HSE06 run on As6 Cu6 Hf1 Zr2 [P-31m] (remark: doubtful: it includes the strain energy of another functional's geometry) finished: mixing energy relative to Cu2HfAs2 and Cu2ZrAs2 in the P-3m1 structure = 0.468 meV/atom